Simulation summary

MACE-MPA-0 (machine-learned potential) run on Pd₂Co₃In₂ [C2/m, monoclinic] finished: bulk modulus = 119 GPa
GGA-PBEsol run on Fe₅Tl [P4/mmm, tetragonal] (remark: doubtful) finished: mean distance to the nearest neighbour = 2.491 Å, lattice constant a = 2.932 Å